Computed values

Sr2IrInN in P4/mmm, no. 123; r2SCAN; Vzz(Sr) -6.37 ×10²¹ V/m²; asymmetry parameter η of the Sr EFG tensor 0.60; Sr quadrupolar coupling constant CQ (absolute value) 47.0 MHz; highest Sr NQR frequency 7.60 MHz; Vzz(In) -3.74 ×10²¹ V/m²; asymmetry parameter η of the In EFG tensor 0.00
SrMgIn2I6 in R3, no. 146; r2SCAN+rVV10; Vzz(Sr) 1.28 ×10²¹ V/m²; asymmetry parameter η of the Sr EFG tensor 0.00; Sr quadrupolar coupling constant CQ (absolute value) 9.46 MHz; highest Sr NQR frequency 1.58 MHz; Vzz(Mg) 0.07 ×10²¹ V/m²; asymmetry parameter η of the Mg EFG tensor 0.00
YZn10Ga2 in Fmmm, no. 69; r2SCAN; Vzz(Y) -1.77 ×10²¹ V/m²; asymmetry parameter η of the Y EFG tensor 0.07; Vzz(Ga) -3.00 ×10²¹ V/m²; asymmetry parameter η of the Ga EFG tensor 0.51; Ga quadrupolar coupling constant CQ (absolute value) 12.4 MHz; highest Ga NQR frequency 6.46 MHz
ScCrRu2C in P4/mmm, no. 123; r2SCAN; Vzz(C) -0.48 ×10²¹ V/m²; asymmetry parameter η of the C EFG tensor 0.00
RaSrTa2O7 in Immm, no. 71; r2SCAN; Vzz(Ra) -39.9 ×10²¹ V/m²; asymmetry parameter η of the Ra EFG tensor 0.27; Vzz(Ta) -16.3 ×10²¹ V/m²; asymmetry parameter η of the Ta EFG tensor 0.40; Ta quadrupolar coupling constant CQ (absolute value) 1251 MHz; highest Ta NQR frequency 264 MHz
Pd6Ge2P in P-62m, no. 189; r2SCAN; Vzz(Ge) 7.05 ×10²¹ V/m²; asymmetry parameter η of the Ge EFG tensor 0.00; Ge quadrupolar coupling constant CQ (absolute value) 33.4 MHz; highest Ge NQR frequency 5.57 MHz; Vzz(P) -1.21 ×10²¹ V/m²; asymmetry parameter η of the P EFG tensor 0.00
AgBiSeS in P63mc, no. 186; r2SCAN+rVV10; Vzz(Se) -0.92 ×10²¹ V/m²; asymmetry parameter η of the Se EFG tensor 0.00; Vzz(S) -0.061 ×10²¹ V/m²; asymmetry parameter η of the S EFG tensor 0.00; S quadrupolar coupling constant CQ (absolute value) 0.102 MHz; highest S NQR frequency 0.051 MHz
RbKZnSn in P21/m, no. 11; r2SCAN; Vzz(Sn) -1.98 ×10²¹ V/m²; asymmetry parameter η of the Sn EFG tensor 0.95
ScFe6Al6 in Immm, no. 71; r2SCAN; Vzz(Sc) -0.99 ×10²¹ V/m²; asymmetry parameter η of the Sc EFG tensor 0.47; Sc quadrupolar coupling constant CQ (absolute value) 5.28 MHz; highest Sc NQR frequency 1.11 MHz
ZrFe2BC in Cmcm, no. 63; r2SCAN; Vzz(B) 0.83 ×10²¹ V/m²; asymmetry parameter η of the B EFG tensor 0.07; B quadrupolar coupling constant CQ (absolute value) 0.811 MHz; highest B NQR frequency 0.406 MHz; Vzz(C) -1.14 ×10²¹ V/m²; asymmetry parameter η of the C EFG tensor 0.79
BaAlB4O8(OH)·H2O in C2/c, no. 15; r2SCAN; Vzz(Ba) 9.95 ×10²¹ V/m²; asymmetry parameter η of the Ba EFG tensor 0.65; Ba quadrupolar coupling constant CQ (absolute value) 56.8 MHz; highest Ba NQR frequency 30.3 MHz; Vzz(Al) -0.70 ×10²¹ V/m²; asymmetry parameter η of the Al EFG tensor 0.38
RuIr6Zn in P4/mmm, no. 123; r2SCAN; Vzz(Ru) -0.94 ×10²¹ V/m²; asymmetry parameter η of the Ru EFG tensor 0.00; Ru quadrupolar coupling constant CQ (absolute value) 10.5 MHz; highest Ru NQR frequency 3.14 MHz; Vzz(Zn) 1.32 ×10²¹ V/m²; asymmetry parameter η of the Zn EFG tensor 0.00